DFT results

| crystal | symmetry | system | theory | remark | result |
|---|---|---|---|---|---|
| α-quartz SiO2 | P3221 | N on O's site next to P on Si's site, charge +1, spin 1/2, about C1 symmetry, nucleus: N with 1 P at 1.62 Å and 1 Si at 1.75 Å, part of the defect and with the most spin | r²SCAN on HSE06 geometries | - | Voronoi spin population of the atom 0.822 electrons |
| low-density amorphous structure of InGaZnO4 at 5.24 grams per cubic centimetre | - | O atom (bonded to 2 In, 1 Ga and 1 Zn at 1.87 to 2.18 Å), no defects, quench #4 | r²SCAN with semicore states | such values missed their lab check; a learned potential made the glass; the sign means little, as η is near 1 | ¹⁷O quadrupolar coupling constant C_Q 1.99 MHz |
| clean Ru(0001) | - | reaction Hf(NEtMe)4 → C12H31HfN4* + H* (by C-H scission; Hf(NEtMe)4 = tetrakis(ethylmethylamido)hafnium), 1.01 nm² supercell | r²SCAN+rVV10 | crowded by its periodic images | Bader charge of the reacting Ru atom at the transition state 0.04 e; Bader charge of the reacting C atom at the transition state 0.24 e; Bader charge of the reacting H atom at the transition state -0.05 e |
| substrate-free HfO2 film 6 cation layers thick, cut parallel to the (010) plane of the monoclinic P21/c crystal | - | ε∥ = -1.5% (biaxial), no surface passivation | r²SCAN+rVV10 | not checked against measurements | in-plane normal stress of the equally strained bulk along the 5.01 Å lattice vector (positive in tension) -4.49 GPa; tension-positive in-plane stress of the strain-matched bulk at right angles to the 5.01 Å cell edge -3.77 GPa; magnitude of the in-plane shear stress along the 5.01 Å cell edge in the bulk crystal at the same strain 1.41 GPa; surface stress σs parallel to the 5.01 Å side of the cell (+ tensile, − compressive) -0.53 N/m; transverse surface stress (90° to the 5.01 Å cell axis, tensile > 0) 2.73 N/m; absolute value of the shear surface stress τxy with x parallel to the 5.01 Å lattice vector 0.23 N/m |